At the hybrid DFT (HSE06) level, Sb substituting for Ge (next to 2 C and 2 Ge) in Ge4SiC (space group I-4m2) (1 in 20) shows a density of electronic states g(E) within roughly 0.4 eV on either side of the Fermi level of 0.095 states/eV per atom.

At the DFT (r2SCAN) level, monoclinic ScAlTaNbO8 (space group Cm, monoclinic) shows a density of 5.133 g/cm3, an average nearest-neighbor distance of 1.900 Å, a cell parameter a of 12.51 Å, a lattice constant b of 3.846 Å, a length of lattice vector c of 6.670 Å and a cell angle beta (conventional cell) of 107.1 degrees.

According to hybrid DFT (HSE06), the (100) surface plane of tetragonal Ir3Co (space group I4/mmm, tetragonal) (film thickness 3.7 Å) (remark: doubtful) has a vacuum work function of 5.17 eV.

At the r2SCAN+rVV10 level, cubic FeSi (space group Pm-3m, cubic) shows a density of electronic states g(E) within roughly 0.2 eV on either side of the Fermi level of 0.325 states/eV per atom and a mean carrier speed at the Fermi energy of 1.710 10⁵ m/s.